DFT results

With r²SCAN+rVV10, we obtain for NH3 adsorbate on clean α-quartz SiO2(0001), siloxane-terminated (undissociated, 0.70 molecules/nm²) a shortest adsorbate-surface N(ads)···Si(surf) contact (non-bonded) of 2.89 Å and a largest N-H bond length change upon adsorption of 0.001 Å.